Within r²SCAN, an O atom (bonded to 3 In and 1 Zn; 3.37 Å from the defect) at an O vacancy holding two H (charge 0; as two H on metals; the missing O was bonded to 2 In and 2 Zn; nearest metals Zn at 1.8 Å, Zn at 2.0 Å, In at 2.2 Å, Ga at 3.4 Å and Ga at 3.5 Å) in amorphous InGaZnO$_4$ generated with a cooling rate of 270 K/ps (remark: such values missed their lab check; a learned potential made the glass; includes a lasting rearrangement of the glass) is found to have a quadrupole coupling C_Q of ¹⁷O of -2.31 MHz and a field-gradient asymmetry η of 0.62.